Computed values

formula  symmetry  method  result
orthorhombic TaWN2  Pmn21  PBEsol  volume 12.2 Å³ per atom
cubic NbPt3  Pm-3m  WC  density of states within about 0.2 eV of the Fermi level 1.369 states/eV per atom; mean Fermi velocity 2.500 10⁵ m/s